Pb4O2F2IBr (Cmm2, No. 35)
functional: SevenNet-0+D3(BJ) (machine-learned potential)
transverse speed of sound in a polycrystal: 1.360 km/s
elastic Debye temperature: 159.8 K

Be4ZnS5 (R3m, No. 160)
functional: SevenNet-l3i5+D3(BJ) (machine-learned potential)
bulk modulus: 91 GPa

MoPt2-type WPt2, at 4 GPa
functional: PET-OMAD-S (machine-learned potential)
remark: without LO-TO splitting
highest zone-center phonon: 193 cm⁻¹

SnSi5 (C2/m, No. 12)
functional: r2SCAN
lowest optical phonon at the zone centre (negative if imaginary): 64.91 cm⁻¹

Ag2HgGeS3Te (Cm, No. 8), +3% biaxial strain in the (001) plane
functional: r²SCAN0
energy relative to the unstrained cell: 7.035 meV/atom
mean in-plane stress, positive in tension: 1.463 GPa

CaCd2Zn2Te5 (R3m, No. 160)
functional: PBEsol
volume: 33.0 Å³ per atom

Zn3MoO6 (R3, No. 146)
functional: MS2
remark: doubtful: it includes the strain energy of another functional's geometry
formation energy: -1.54 eV per atom

GeHgS2 (P-3m1, No. 164)
functional: PET-OMAD-S (machine-learned potential)
formation energy: -0.19 eV per atom

InGa2B2Sb5 (R3m, No. 160)
functional: PBEsol
elastic constant C44: 29.54 GPa
Poisson's ratio (Hill average): 0.286
Vickers hardness (empirical estimate): 4.476 GPa
longitudinal speed of sound in a polycrystal: 4.117 km/s
transverse speed of sound in a polycrystal: 2.252 km/s
elastic Debye temperature: 255.2 K

tetragonal silicon disulfide, +0.8% biaxial strain in the (100) plane
functional: MACE-MPA-0 (machine-learned potential)
energy relative to the unstrained cell: 0.627 meV/atom
mean in-plane stress, positive in tension: 0.533 GPa

L12-ordered Pt3Ni
functional: HISS
computed band gap: 0.00 eV

IrAsTe (Pmn21)
functional: HSE06
volume: 20.3 Å³ per atom